{"compound": "(111) Mg3Hf2ZrN6 surface", "space_group": "C2/m, #12", "system": "MgHfN2 termination above MgZrN2, from the bulk band edges", "method": "HSE06", "ionization energy [eV]": 4.84}
{"compound": "MgTe0.979O0.021", "space_group": "P6_3mc, #186", "system": "random-alloy phase", "method": "r²SCAN+rVV10", "alloy formation energy relative to the end members [meV/atom]": 17.8, "mixing enthalpy interaction parameter [eV per shared site]": 1.740, "density [g/cm3]": 3.80, "excess volume over the linear Vegard interpolation between end members [%]": -0.3}
{"compound": "β-Si3N4", "system": "interstitial Na (Na_i) diffusion, charge state +1", "method": "CCSD(T) embedded in RPA+", "remark": "In this method r2SCAN's two structures are level within 0.03 eV, so they probably aren't its own minimum and saddle, and its own barrier may be higher; this method missed its lab check", "migration energy along the [0 0 1] direction [eV]": 0.01}
{"compound": "(001) GeS2 surface", "space_group": "P4_2/nmc, #137", "system": "S termination above Ge", "method": "r²SCAN+rVV10", "cleavage energy [meV Å⁻²]": 19.4, "tensile surface stress τ averaged over in-plane directions [N/m]": 0.1}
{"compound": "Cu2CdGeTe3Se", "space_group": "I-42m, #121", "system": "random-alloy phase", "method": "r²SCAN+rVV10", "mean separation between nearest-neighbor copper and tellurium atoms [Å]": 2.55, "mean separation between nearest-neighbor copper and selenium atoms [Å]": 2.41, "mean separation between nearest-neighbor cadmium and tellurium atoms [Å]": 2.82, "mean separation between nearest-neighbor cadmium and selenium atoms [Å]": 2.68, "mean separation between nearest-neighbor germanium and tellurium atoms [Å]": 2.62, "mean separation between nearest-neighbor germanium and selenium atoms [Å]": 2.44}
{"compound": "Ag2BeGeS4", "space_group": "I-4, #82", "method": "r2SCAN", "atomic volume [Å³ per atom]": 19.8}
{"compound": "zinc-blende InP", "space_group": "F-43m, #216", "system": "complex of a Be dopant on an In site and a N dopant on a P site", "method": "HSE06", "remark": "shallow levels aren't counted", "maximum stable defect charge q [e]": 2, "lower limit of the stable charge-state range [e]": -1}
{"compound": "(100) Ba2Cu2O3 surface", "space_group": "C2/m, #12", "system": "O termination above Ba", "method": "r2SCAN", "calculated band gap energy at the crystal face [eV]": 2.17}
{"compound": "Ca2MnO3Cl", "space_group": "P4/nmm, #129", "method": "r²SCAN+U+rVV10", "overall nucleus-to-nucleus thickness of the 2D sheet [Å]": 12.07, "layer strain upon isolation from the bulk [%]": -0.4, "basal spacing of the crystal [Å]": 14.14, "distance of closest approach between atoms of different layers [Å]": 3.40}
{"compound": "KBiS2", "space_group": "R-3m, #166", "system": "Ni dopant on a Bi site", "method": "r²SCAN+rVV10 with HSE06 band edges", "remark": "further charges may be stable", "(3+/2+) CTL above the VBM [eV]": 0.31, "(3+/2+) CTL below the CBM [eV]": 1.83, "(2+/0) CTL above the VBM [eV]": 0.63, "(2+/0) CTL below the CBM [eV]": 1.51, "(0/1−) CTL above the VBM [eV]": 0.63, "(0/1−) CTL below the CBM [eV]": 1.50}
{"compound": "(101) U(P2S6)2 surface", "space_group": "I4_1/a, #88", "system": "2 S termination above S and P, from the bulk band edges", "method": "HSE06", "ionization energy [eV]": 7.33}
{"compound": "Lu6WO12", "space_group": "R-3", "system": "interstitial H", "method": "DD-RSH-CAM", "(1+/0) CTL above the VBM [eV]": 4.08, "(1+/0) CTL below the CBM [eV]": 1.50, "(0/1−) CTL above the VBM [eV]": 5.07, "(0/1−) CTL below the CBM [eV]": 0.50}
{"compound": "Na2Ba2UO2S4", "space_group": "P-1, #2", "system": "neutral vacant Na site, Na-rich chemical potentials", "method": "r2SCAN", "defect formation energy [eV]": 3.64}
{"compound": "(110) C3H6MnN4O4 surface", "space_group": "Pca2_1, #29", "system": "H termination above H3O", "method": "r²SCAN+rVV10", "μ_loc (topmost Mn atoms) [Bohr magnetons]": 4.14}
{"compound": "Cu2GeTe1.467Se1.533", "space_group": "Imm2, #44", "system": "random-alloy phase", "method": "r²SCAN+rVV10", "E_form [eV atom⁻¹]": -0.18}
{"compound": "cubic diamond (C)", "system": "complex of a Ge substitutional and a Sn substitutional", "method": "HSE06", "remark": "Ge_C–Sn_C(+1) may not be converged; Ge_C–Sn_C(0) may not be converged", "(1+/0) CTL above the VBM [eV]": 1.35, "(1+/0) CTL below the CBM [eV]": 3.96}